Simulation summary

1. Sc at the symmetric (11-21)[1-100] tilt GB in Ru (hcp), substituting for Ru, 4.77 solute atoms per nm²: DFT-r2SCAN shortest Sc-Ru distance 2.52 Å, Bader charge of the Sc solute 1.47 e, expansion normal to the boundary, relative to the clean one 0.10 Å